First-principles data

CuAg3Hf2P4 (Cm) by HSE06 → N(E) within ~0.4 eV of E_F 0.073 states/eV per atom
YCu4 intermetallic (No. 139) by LDA (remark: doubtful: it includes the strain energy of another functional's geometry) → heat of formation -0.1 eV per atom